Crystal & Case & Method & Remark & Gibbs free energy of association of the separated reactants into the reactant complex at 25 °C [kJ/mol] & Activation free energy from the separated reactants to the first transition state (Sn–O bond formation) at 25 °C [kJ/mol] & G_rel of the 1st intermediate (intact bond, new metal-bound group other than H2O, T = 25 °C, referenced to separated reactants) [kJ/mol] & Gibbs energy ΔG at 25 °C of transition state 2 (2 hydrogen transfers) referenced to infinitely separated reactants [kJ/mol] & Gibbs free energy of the second intermediate (bond intact, new non-water ligand on the metal) relative to the separated reactants at 25 °C [kJ/mol] & Free energy at 25 °C of the third activated complex (cleavage of the Sn-O bond) with the separated reactants taken as zero [kJ/mol] \\
\hline
the aqueous cleavage of the Sn-O bond of Sn(OH)3-OZn(OH)(H2O)2 (a cluster model of an oxide of In, Ga, Zn or Sn, such as IGZO or ITO) by H2O2 (keeping its O-O bond) & 3 further explicit waters, etchant at 1 mol/L, a path on which the metal first binds the new group & ωB97M-V/C-PCM//B3LYP-D4 & this method missed its lab check; includes the metal's uptake of water; the metal may hold too few waters; forms with a further bridge, which can be much lower, were left out & -113.9 & -77.2 & -103.5 & -81.4 & -114.6 & -66.0 \\